DFT results

crystal  system  theory  remark  result
clean GaN(10-10) surface  surface Ga atom (bonded to 3 N, and to W of the adsorbate; 0.1 Å above the adsorbate-free surface's top heavy atom) beside reacted W(CO)6 (split into C6O5W (on Ga and N) and O (on Ga)), coverage 1.01 per nm²  PBEsol ΔSCF on r2SCAN+rVV10 geometries  its lab check passed, but had no case like this; other products may be lower  core-level Ga 2p3/2 binding-energy shift (relative to the substrate's own line) 0.64 eV
hydroxylated monoclinic HfO2 (-111) facet with 2.3 terminal OH and 2.3 μ-OH groups per nm²  Ga atom (in C4H10Ga; bonded to 2 C, and to 2 O of the surface) of the adsorbed product of the step O-H* + GaEt3 → O-GaEt2* + C2H6, coverage 0.76 per nm²  PBEsol ΔSCF on r2SCAN+rVV10 geometries  not checked against measurements; the product may have lower forms  core-level Ga 2p3/2 binding-energy shift (relative to Ga bonded to 3 C in gaseous GaEt3) -1.03 eV
clean GaAs(110) surface  surface Ga atom (bonded to 3 As, and to N of the adsorbate; 0.1 Å above the adsorbate-free surface's top heavy atom) beside the adsorbed product of the step SiH3(NiPr2) → SiH3* + NiPr2*, coverage 0.74 per nm²  r2SCAN ΔSCF on r2SCAN+rVV10 geometries  its lab check passed, but had no case like this; the product may have lower forms  core-level Ga 2p3/2 binding-energy shift (relative to the substrate's own line) -0.21 eV; initial-state part of the Ga 2p3/2 shift (relative to the substrate's own line) -0.55 eV; final-state (screening) part of the Ga 2p3/2 shift (relative to the substrate's own line) 0.34 eV
clean In0.5Ga0.5As(110) surface  surface Ga atom (bonded to 3 As, and to O of the adsorbate; 0.6 Å below the adsorbate-free surface's top heavy atom) beside intact adsorbed HCOOH, coverage 0.69 per nm²  r2SCAN ΔSCF on r2SCAN+rVV10 geometries  its lab check passed, but had no case like this; the alloy is an ordered stand-in  core-level Ga 2p3/2 binding-energy shift (relative to the substrate's own line) 0.16 eV; initial-state part of the Ga 2p3/2 shift (relative to the substrate's own line) -0.18 eV; final-state (screening) part of the Ga 2p3/2 shift (relative to the substrate's own line) 0.34 eV
hydroxylated monoclinic ZrO2(-111), with 4.5 bridging OH per nm²  Ga atom (in C2H6Ga; bonded to 2 C, and to 2 O of the surface) of the adsorbed product of the step O-H* + GaMe3 → O-GaMe2* + CH4, coverage 0.75 per nm²  PBEsol ΔSCF on r2SCAN+rVV10 geometries  not checked against measurements; the product may have lower forms  core-level Ga 2p3/2 binding-energy shift (relative to Ga bonded to 3 C in gaseous GaMe3) -1.88 eV
hydroxylated β-Ga2O3(010), with 5.8 terminal OH and 5.8 bridging OH per nm²  surface Ga atom (bonded to 5 O, and to N of the adsorbate; 1.6 Å below the adsorbate-free surface's top heavy atom) beside the adsorbed product of the step O-H* + ZrCp(NMe2)3 → O-Zr(C5H5)(NMe2)2* + HNMe2, coverage 0.73 per nm²  HSE06 ΔSCF on r2SCAN+rVV10 geometries  its lab check passed, but had no case like this; the product may have lower forms  core-level Ga 2p3/2 binding-energy shift (relative to the substrate's own line) -0.26 eV
hydroxylated bixbyite In2O3(111), with 3.4 bridging OH per nm²  Ga atom (in C2H6GaO; bonded to O and C, and to 2 O of the surface) of the adsorbed product of the step O-GaEt2* + H2O → O-GaEt(OH)* + C2H6 (earlier: GaEt3 binds at O-H and loses Et as C2H6), coverage 0.56 per nm²  PBEsol ΔSCF on r2SCAN+rVV10 geometries  not checked against measurements; the product may have lower forms  core-level Ga 2p3/2 binding-energy shift (relative to Ga bonded to 3 C in gaseous GaEt3) -1.31 eV
hydroxylated wurtzite ZnO(0001) surface with 5.6 OH per nm² in bridge sites  Ga atom (in C2H7GaNO; bonded to O and N, and to 2 O of the surface) of the adsorbed product of the step O-Ga(NMe2)2* + H2O → O-Ga(NMe2)(OH)* + HNMe2 (earlier: Ga(NMe2)3 monomer binds at O-H and loses NMe2 as HNMe2), coverage 0.92 per nm²  r2SCAN ΔSCF on r2SCAN+rVV10 geometries  not checked against measurements; the slab has an unscreened polarization field; the product may have lower forms  core-level Ga 2p3/2 binding-energy shift (relative to Ga bonded to 3 N in gaseous Ga(NMe2)3) -2.74 eV; initial-state part of the Ga 2p3/2 shift (relative to Ga bonded to 3 N in gaseous Ga(NMe2)3) -2.23 eV; final-state (screening) part of the Ga 2p3/2 shift (relative to Ga bonded to 3 N in gaseous Ga(NMe2)3) -0.51 eV
a-InGaZnO4 functionalized with OH at 6.9 groups/nm²  Ga atom (in C2H7GaNO; bonded to O and N, and to 2 O of the surface) of the adsorbed product of the step O-Ga(NMe2)2* + H2O → O-Ga(NMe2)(OH)* + HNMe2 (earlier: Ga(NMe2)3 monomer binds at O-H and loses NMe2 as HNMe2), coverage 0.86 per nm²  PBEsol ΔSCF on r2SCAN+rVV10 geometries  its lab check passed, but had no case like this; one small patch, and a learned potential made the glass; the surface is metastable, as it has a lower form; the product may have lower forms  core-level Ga 2p3/2 binding-energy shift (relative to the substrate's own line) 0.71 eV